Simulation summary

compound & space group & case & method & result \\
\hline
Al3BP3As & No. 25 & -1% isotropic strain within the (001) plane & GGA-PBEsol & minimum optical phonon frequency ω_min at the Γ point (imaginary modes negative) 81.48 1/cm; orientation-averaged phonon thermal conductivity at 300 K 31.54 W/(m K); lattice thermal conductivity (κ_xx + κ_yy + κ_zz)/3 at 300 K with one isotope per element 31.65 W/(m K) \\
WMo5 & No. 65 & - & EAM (force field) & minimum optical phonon frequency ω_min at the Γ point (imaginary modes negative) 124.6 1/cm \\
beta-InSe & - & [1-100] axis strained uniaxially by +1% & r2SCAN+D3(BJ) & minimum optical phonon frequency ω_min at the Γ point (imaginary modes negative) 16.38 1/cm \\
ZrPt2S2Se4 & No. 156 & - & HSE06+D3(BJ) & minimum optical phonon frequency ω_min at the Γ point (imaginary modes negative) 35.66 1/cm \\
Ag2P2O7 & C2/m & - & MACE-MPA-0 (machine-learned potential) & minimum optical phonon frequency ω_min at the Γ point (imaginary modes negative) 19.18 1/cm \\
BaAl2PbO6 & No. 148 & - & GGA-PBEsol & minimum optical phonon frequency ω_min at the Γ point (imaginary modes negative) 69.99 1/cm; ε_∞ (isotropic average) 3.589; direction-averaged n(0) 1.894; n_e − n_o -0.135 \\
Pb3Si5 & No. 121 & at the lattice parameters of Sn3Si5 & GGA-PBEsol & minimum optical phonon frequency ω_min at the Γ point (imaginary modes negative) 35.22 1/cm \\
Rb2LaBiS4 & No. 10 & at 4 gigapascals & PET-OMat-S (machine-learned potential) & minimum optical phonon frequency ω_min at the Γ point (imaginary modes negative) 49.37 1/cm \\
ZnScS2 & No. 166 & - & HSE & minimum optical phonon frequency ω_min at the Γ point (imaginary modes negative) 79.87 1/cm \\
Hf2Mo2CN2 & Imm2 & - & r²SCAN & minimum optical phonon frequency ω_min at the Γ point (imaginary modes negative) 59.50 1/cm \\
Mg2AlNbO6 & No. 87 & - & r²SCAN & minimum optical phonon frequency ω_min at the Γ point (imaginary modes negative) -263.8 1/cm; ε_∞ (isotropic average) 4.173; direction-averaged n(0) 2.043; n_e − n_o -0.008 \\
WGa2 & No. 63 & - & HSE & minimum optical phonon frequency ω_min at the Γ point (imaginary modes negative) 102.2 1/cm \\